Computed values

MgSi(0 1 0) (P-1), film thickness 17.3 Å by BLYP -> density of states N(E) averaged over approximately E_F ± 0.2 eV 0.296 states/eV per atom
PtCo2Si6 (Immm), (001) surface, 5.7 Å film by GGA-PBEsol -> density of states N(E) averaged over approximately E_F ± 0.2 eV 0.405 states/eV per atom
rhombohedral Sb(10-11) (R-3m), film thickness 10.8 Å by PBE+D3(BJ) (remark: doubtful) -> density of states N(E) averaged over approximately E_F ± 0.2 eV 0.087 states/eV per atom
HfNbN2 (P-3m1), (11-20) surface, 4.5 Å film by r²SCAN -> density of states N(E) averaged over approximately E_F ± 0.2 eV 0.603 states/eV per atom
WIrO4 (Cmmm), (010) surface, 6.6 Å film by GGA-PBE -> density of states N(E) averaged over approximately E_F ± 0.2 eV 0.806 states/eV per atom
Pt3Se4Te2(0 1 0) (C2/m), film thickness 5.8 Å by GGA-PBE -> density of states N(E) averaged over approximately E_F ± 0.2 eV 0.613 states/eV per atom
YbTlSSe(11-20) (R3m), film thickness 6.3 Å by GGA-PBE -> density of states N(E) averaged over approximately E_F ± 0.2 eV 0.633 states/eV per atom
D022 VAl3(1 0 0), film thickness 7.5 Å by r²SCAN -> density of states N(E) averaged over approximately E_F ± 0.2 eV 0.491 states/eV per atom, spin polarization P close to the Fermi level -25.98 %, highest spin magnetic moment among all atomic sites 1.704 Bohr magnetons